DFT results

Si2O3H2 [R-3], under uniaxial strain of +2.4% in the [0001] direction by rev-vdW-DF2 => electron effective mass 1.48 m0
Li2LuCl5 [I4/m], -0.75% uniaxial strain along [110] by DFT-LDA (remark: doubtful) => electron effective mass 1.08 m0
ScInGa2Se6 [R3] by GGA-PBEsol (remark: doubtful) => electron effective mass 0.08 m0
LaYTa2O8 [P2], +4.5% shear strain between [010] and [100] by vdW-DF-cx => electron effective mass 1.75 m0
ordered In0.5Sc0.25Al0.25N [Cm] by GGA-PBE => electron effective mass 0.18 m0
glaserite-type K1.5Na0.5CrO4, +1% (10-10) biaxial strain by GGA-PBEsol (remark: doubtful) => electron effective mass 4.61 m0
La2BiAl3O9 [P-3m1] by GGA-PBEsol (remark: doubtful) => electron effective mass 0.45 m0
cubic perovskite SrZrO3, +3% (111) biaxial strain by GGA-PBEsol => electron effective mass 0.48 m0
ScAl3O6 [Cm], +2.4% biaxial strain in the (100) plane by mBJ (remark: doubtful) => electron effective mass 2.12 m0
Ge2CO6 [C222] by PW91 => electron effective mass 0.48 m0
Zr3Cl4F2, 2D sheet by GGA-PBEsol (remark: doubtful) => electron effective mass 0.93 m0
ordered W0.5Mo0.5S0.5Se1.5 [P3m1], -2.25% (0001) biaxial strain by GFN1-xTB (tight binding) => electron effective mass 0.66 m0
ordered Sn0.5Ge0.5N [Ima2], -2.25% (001) biaxial strain by GLLB-SC => electron effective mass 0.28 m0
rock-salt NaBr [Fm-3m] by GGA-PBE => electron effective mass 0.32 m0
InGa3Al2P6 [P-4m2] by PBE+D3(BJ) => electron effective mass 0.34 m0
In5Cl9 [R-3c], under an applied pressure of 3 GPa by GGA-PBEsol => electron effective mass 0.54 m0
HfTi2SiO8 [Pm], -1.5% uniaxial strain along [010] by GLLB-SC => electron effective mass 1.46 m0
B1 PbSe, -1.6% (001) biaxial strain by PW91 (remark: doubtful: the gap is so narrow that the bands may be inverted) => electron effective mass 0.12 m0 [measured: unstrained PbSe (NaCl type, Fm-3m): electron mass 0.3 m_e (300 K, density-of-states)]
Sn3Ge2SiN8 [Pm], +0.75% uniaxial strain along [100] by RPBE => electron effective mass 0.20 m0
ordered Sn0.5Ge0.5Bi2Te4, 2D sheet, uniaxial ΔL/L0 = +1.5% along the in-plane direction orthogonal to a shortest lattice vector by GGA-PBE => electron effective mass 0.11 m0
ordered Ga0.5Al0.5P0.5As0.5 [Pmm2] by WC => electron effective mass 0.31 m0
ordered Ge0.5Sn2.5N4 [F-43m], uniaxially strained by +3% along [001], zero transverse strain by r²SCAN => electron effective mass 0.10 m0
B-Ta2O5, shear strain of +4.5% between the [001] and [010] directions by GGA-PBEsol (remark: doubtful) => electron effective mass 1.18 m0
TiSi3C4 [P-4m2] by DFT-LDA (remark: doubtful) => electron effective mass 0.37 m0